First-principles data

Ga replacing Si (site 3 of 5) in Si5C2Ge3 [Cm, #8] (sublattice concentration 1/15) was studied in r2SCAN meta-GGA, where its density of states within about 0.4 eV of the Fermi level equals 0.127 states/eV per atom.
Ta3Fe [Fm-3m, #225] was studied in PET-OMat-S (machine-learned potential), where its volume equals 16.2 Å³/atom.
Within r2SCAN meta-GGA, In4As2PSb [P-42m] is found to have a bulk modulus of 54 GPa.
Within rVV10, WP [P-6m2] is found to have a density of states within about 0.2 eV of the Fermi level of 0.379 states/eV per atom and a mean Fermi velocity of 6.836 10⁵ m/s.